{"compound": "Hf₃Zr₃NbN₈ (hafnium zirconium niobium nitride)", "space_group": "R3̄m, #166", "method": "r2SCAN", "mean Hf Bader volume [Å3]": 10.8, "mean Zr Bader volume [Å3]": 11.5, "mean Nb Bader volume [Å3]": 10.2, "mean N Bader volume [Å3]": 13.3}
{"compound": "Rb₂LiNbTe₄ (rubidium lithium niobium telluride)", "space_group": "Fddd, #70", "method": "r2SCAN+rVV10", "atomic volume [Å^3/atom]": 38}
{"compound": "ordered Mg₀.₅Zn₂.₅Ni₂", "space_group": "P4/mmm, #123", "method": "r2SCAN", "ε1 at 633 nm": -8.6, "imaginary permittivity ε″ at 633 nm": 14}
{"compound": "CaAg(SeO₄)₂", "space_group": "C2/m, #12", "method": "r2SCAN", "electron effective mass m* [m_0]": 22.00}